Crystal; Symmetry; Case; Theory; Remark; Ionization potential [eV]
tetragonal TlHF2(100) surface; I4/mcm; 5.9 Å thick layer; HSE06; -; 7.86
tetragonal Cs4PtO4(100) surface; I4/m; 8.5 Å thick layer; HSE06; doubtful: this k-mesh is coarse for a metal; 2.71
tetragonal Fr4OCl2(100) surface; I4/mmm; 14.5 Å thick layer; HSE06; -; 2.71
rhombohedral dicalcium nitride hydride (Ca2NH); R-3m; (11-20) slab, 10.6 Å thick layer; HISS; -; 3.46
wolframite-type MgMoO4; P2/c; (010) surface, 11.4 Å film; HISS; -; 8.66
rhombohedral ZnMoF6(11-20) surface; R-3; 5.2 Å thick layer; PBEsol; -; 5.74
orthorhombic BaHOBr(010) surface; Pnma; 10.8 Å thick layer; LDA; -; 5.91
monoclinic MgBiS2Br(100) surface; C2/m; 6.3 Å thick layer; HSE06; -; 5.87
Hg4ZnSe2Te3; R3m; (11-20) surface, 6.6 Å film; HISS; -; 5.78
triclinic Lu4Hf3O12(010) surface; P-1; 12.1 Å thick layer; r²SCAN; -; 6.41
CoO8Cl2; -; sulfur-for-chlorine substitution in a sheet, 1 out of 6; HSE06; doubtful; 8.82
zinc tetracyanidoborate (ZnB2C8N8); -; neutral antisite carbon on the nitrogen sublattice (site 2 of 2) in a sheet, supercell of 19 atoms; HSE06; doubtful; 10.80
CdHg4S5; Cm; (010) surface, 6.2 Å film; HSE06; -; 6.12
orthorhombic CuAsSe2; Pnma; 2D slab, 1-layer-thick film; r2SCAN+rVV10; -; 4.57
monoclinic BaSiSe3(001) surface; C2/m; 16.0 Å thick layer; HSE06; -; 5.53
tetragonal InAl4Sb5(100) surface; I-4; 9.8 Å thick layer; r²SCAN; -; 4.84